## amorphous In-Ga oxide (In:Ga = 2:1), Ga atom (bonded to 4 O at 1.83 to 1.86 Å), defect-free, quenched sample 2
HSE06 on r2SCAN geometries results
remark: such values missed their lab check; a learned potential made the glass
⁷¹Ga quadrupolar coupling constant C_Q: -12.3 MHz

## gas-phase ion-pair formation e⁻ + Mo(dmae) → Mo⁻ + dmae⁺ (rearranged) + e⁻, dmae: 2-dimethylaminoethoxo
CCSD(T)//ωB97X-D3(BJ) results
remark: not checked against measurements
thermochemical onset at 0 K: 7.50 eV

## wurtzite AlN with 12.5% In and 12.5% Gd on the cation sublattice, stress-free, one quasi-random Al36In6Gd6N48 cell, single domain
LDA results
remark: not checked against measurements
piezoelectric coefficient e33: 1.69 C/m²
piezoelectric coefficient e31: -0.70 C/m²
piezoelectric coefficient e15: -0.45 C/m²
piezoelectric stress constant e31,f of a clamped thin film: -1.39 C/m²

## diamond cubic Si (space group Fd-3m, No. 227), Pt_i, charge +1, spin 1/2, about C2h symmetry, nucleus: Si with 4 Si at 2.32 to 2.58 Å and 1 Pt at 2.39 Å, with the most spin, mean of 2 alike
r2SCAN on HSE06 geometries results
remark: probably depends on the cell's size; the isotropic part lacks core polarization
isotropic ²⁹Si hyperfine parameter A_iso: -19.4 MHz
²⁹Si dipolar hyperfine coupling T (A∥ = a_iso + 2T): -11.2 MHz

## methyl-terminated amorphous SiO2 with residual OH (2.8 Si-CH3 and 1.4 OH per nm²), a model of SiOCH, reaction OH* + nPrCOOH → C4H7O2* + H2O (nPrCOOH = butanoic acid), 1.45 nm² cell, gas at 10 Pa
transition-state theory on rev-vdW-DF2//r2SCAN+rVV10 results
remark: not checked against measurements; one patch of a glass that a learned potential made; the slab may have a lower form
kB T² d ln k_des/dT for the gaseous product at 250 °C: 0.25 eV
250 °C desorption rate constant of the gaseous product, as log10(k/s⁻¹): 12.3

## CO2 adsorbed on the W (110) facet
rev-vdW-DF2 results
shortest O–W bond length between adsorbate and surface: 2.11 Å
shortest C–W bond length between adsorbate and surface: 2.10 Å
largest O-C bond length inside the adsorbate: 1.40 Å

## amorphous MoO3 with 4.1 OH per nm² (a model of molybdenum's native oxide), reaction [C2H3O2]* + Hf(NMe2)4 → NMe2* + [C2H3O2]Hf(NMe2)3* (Hf(NMe2)4 = tetrakis(dimethylamido)hafnium) at a full inhibitor layer of acetic acid (bound by AcOH + OH* → C2H3O2* + H2O; 4.1 per nm²), 1.46 nm² cell, gas at 10 Pa
transition-state theory on HSE06-D3(BJ)//r2SCAN+rVV10 results
remark: not checked against measurements; a lower path may exist; from a constrained structure, not a true saddle; one patch of a glass that a learned potential made; the reference layer relaxed to a lower form; with estimated vibrations
base-10 logarithm of the reverse rate coefficient in s⁻¹ at 250 °C: 11.8

## Ti in place of one Si atom 2.7 Å below the Si-terminated IrSi(011) surface, axes b < a < c
BEEF-vdW on rescaled rev-vdW-DF2 geometries results
remark: the same calculation in rev-vdW-DF2 missed its lab check on pure metals; reference state: a whole plane shifted sideways, so it may depend on the slab's size
solute segregation energy (zero at the corresponding site 4.5 Å deep, negative where this site is more stable): -0.50 eV

## In-Ga-Zn oxide (amorphous, 2:1:1 metal atomic ratio), Ga atom (bonded to 4 O; 3.74 Å from the defect) at an O vacancy (charge 0; the missing O was bonded to 2 In and 2 Zn; nearest metals Zn at 1.6 Å, Zn at 1.9 Å, In at 2.1 Å, In at 2.5 Å and Ga at 3.4 Å)
HSE06 on r2SCAN geometries results
remark: such values missed their lab check; a learned potential made the glass
⁷¹Ga quadrupolar coupling constant C_Q: 19.4 MHz

## ClF3 adsorbed at the bare TiN(111) surface terminated by Ti atoms, coverage 1.08 per nm², reacted: split into Cl (on Ti) and 3 × F (on Ti), 3 Cl-F bonds opened
rev-vdW-DF2 results
shortest bond from adsorbate Cl to surface Ti: 2.47 Å

## Au (space group Fm-3m), Ag on Au's site at the intrinsic stacking fault on (111)
r2SCAN (VASP) results
remark: this method missed its lab check; no larger than its uncertainty
change in fault energy per 1% of sites, estimated for a dilute random solid solution: 0.0 mJ/m²

## amorphous InGaZnO4 of low density (5.24 g/cm³), Ga atom (bonded to 4 O; 3.98 Å from the defect) at an O vacancy holding one H (charge -1; as H on metal; the missing O was bonded to 2 In and 2 Zn; nearest metals In at 1.7 Å, Zn at 1.8 Å, In at 2.1 Å, Zn at 2.3 Å and Ga at 3.4 Å)
HSE06 on r2SCAN geometries results
remark: such values missed their lab check; a learned potential made the glass; it may ionize in a larger cell; metals trap two of the electrons, and in HSE06 such forms are almost never as stable as charge +1
⁷¹Ga quadrupolar coupling constant C_Q: 5.8 MHz

## Pd3La7 (space group P63mc, No. 186), r2SCAN structure
r2SCAN results
ρ₀λ product along a (constant mean free path approximation): 38.2 ×10⁻¹⁶ Ω m²
ρλ along the c axis at constant λ: 22.2 ×10⁻¹⁶ Ω m²
resistivity scaling figure of merit ρλ (constant-λ approximation, from orientation-averaged σ): 30.8 ×10⁻¹⁶ Ω m²

## ordered Ge0.25Si0.75 (space group P-4m2, No. 115), Ga_Ge, an ordered alloy
HSE06 results
remark: may be too deep; this method missed its lab check
acceptor level (-1/0) above Ev: 0.19 eV
acceptor level (-1/0) below Ec: 0.74 eV

## O⁺ fragment ion production via e⁻ + TeOBr2 → TeBr2 + O⁺ + 2e⁻ in the gas phase
CCSD(T)//ωB97X-D3(BJ) results
remark: not checked against measurements
thermochemical onset at 0 K: 17.13 eV

## vacant O site near the boundary between non-crystalline Al2O3 and non-crystalline InGa3Zn2O8, 0.4 Å into the amorphous Al2O3 from interface 2, at a site bonded to 2 Al + 1 Ga + 1 In
HSE06 results
remark: one site in one model; one charge is only metastable; a nearby site is lower; a lower state of another sort isn't counted; includes a wider rearrangement of the stack; not converged with the cell's size; a lower structure may be missing; this method missed its lab check
ε(+2/0) − E_VBM, a-InGa3Zn2O8: 3.63 eV
trap depth below the conduction band of amorphous InGa3Zn2O8, +2/0 transition: -0.77 eV
ε(+2/0) − E_VBM, a-Al2O3: 3.26 eV
trap depth below the conduction band of amorphous Al2O3, +2/0 transition: 2.18 eV

## Ta (space group Im-3m, No. 229), Cl at a vacancy trap site, Cl next to 5 Ta
r2SCAN results
remark: rough, from a coarse k-mesh
relaxation volume: 2.2 Å^3

## GaAs (F-43m) with Ge on 3.12% of the As sites (6.9×10²⁰ cm⁻³), periodic array of neutral dopants, at the undoped r2SCAN lattice, no spin-orbit coupling
HSE06 on r2SCAN geometries results
remark: not checked against measurements
rigid-band EV − EF of the undoped host at the same hole density: 0.228 eV
electronic density of states at EF from the undoped band structure, held rigid with the same number of valence band holes: 4.7e+21 per eV per cm³

## SiN:H (amorphous, H content 20 at.%, model Si44N62H26), reaction Si-H + CH3OH → Si-OCH3 + H2 of one molecule with one Si-H bond, at one 1.48 Å bond picked as typical, with the attacked Si bonded to 1 H and 3 N, and the leaving H to 1 Si
transition-state theory on r2SCAN+rVV10 results
remark: not checked against measurements; the glass is a bond-switching model; no tunnelling or back reaction
log10 prefactor (s⁻¹, incl. ZPE term, 900 °C): 13.3

## e + TiH → Ti+ + H- + e (ion-pair production, gas phase)
ωB97M-V//ωB97X-D3(BJ) results
remark: not checked against measurements; unsure, as CCSD(T) disagrees
thermochemical onset at 0 K: 8.11 eV

## AlNi (space group Pm-3m, No. 221), germanium diffusing by the vacancy mechanism, on Al's site, paired with a vacancy of Al
r2SCAN results
net atomic charge of Ge from Bader analysis, lowest-energy state: -0.13 e
magnetic moment of Ge in the lowest-energy state: 0.0 Bohr magnetons
defect relaxation volume in the ground state: -6.2 Å^3
minimum Ge-Ni distance in the ground state: 2.41 Å
minimum Ge-Al distance in the ground state: 2.80 Å

## non-crystalline In-Y oxide with In and Y in a 5:1 molar ratio
r2SCAN results
remark: a learned potential made the glass; not checked against measurements
share of linked metal-oxygen polyhedra that share a corner: 64 %
share of linked metal-oxygen polyhedra that share an edge: 33 %
share of linked metal-oxygen polyhedra that share a face: 3 %

## amorphous Ga2O3, O atom (neighbours Ga at 1.83 Å (which has 4 O), Ga at 1.92 Å (5 O), Ga at 1.99 Å (3 O); 3.23 Å from the defect) at an O vacancy (charge 0; the missing O was bonded to 3 Ga; nearest metals Ga at 1.6 Å, Ga at 1.6 Å, Ga at 3.0 Å, Ga at 3.1 Å and Ga at 3.8 Å)
r2SCAN results
remark: such values missed their lab check; a learned potential made the glass
NQCC C_Q for ¹⁷O: 6.45 MHz
ηQ: 0.09

## Ir5Mg2SiB2 (space group P4/mbm, No. 127), r2SCAN structure
r2SCAN results
Fermi velocity averaged over the Fermi surface: 8.38 ×10⁵ m/s